r2SCAN+rVV10 predicts that the (11-20) surface of Ta2MnCo3 in P63/mmc has a work function Φ of 4.44 eV.

DFT (r2SCAN) predicts that a (1 1 2) slab of Pd3 Se1 in Cmcm, orthorhombic has a work function Φ of 5.09 eV.

r2SCAN+rVV10 predicts that a (123̄1) slab of Cr2 Mn1 in P3̄m1, trigonal has a work function Φ of 3.97 eV.

DFT (r2SCAN) predicts that a (202̄1) slab of B8 Nb3 Ti1 in P6/mmm, hexagonal has a work function Φ of 4.39 eV.

DFT (r2SCAN) predicts that the (010) surface of Fe13Si2 in P-1 has a work function Φ of 4.29 eV.

DFT (r2SCAN) gives the (116) surface of Ta2WNi9 in I4/mmm (no spin) a work function Φ of 4.98 eV.

DFT (r2SCAN) gives a (101̄2) slab of Ni1 P2 Th2 in P6₃/mmc, hexagonal (nonmagnetic calculation) a work function Φ of 2.88 eV.

DFT (r2SCAN) gives the (103) surface of NdMn2Si2 in I4/mmm a work function Φ of 3.74 eV.